Simulation summary

Sc$_{3}$RuC$_{4}$ [Immm], biaxially strained by -3% in the (001) plane; PBEsol (remark: doubtful); total energy per atom referenced to zero strain: 28.68 meV atom⁻¹
ScInAl$_{2}$As$_{4}$ [P3m1], biaxially strained by +1.5% in the (0001) plane; LDA; mean atomic volume: 25.3 Å³/atom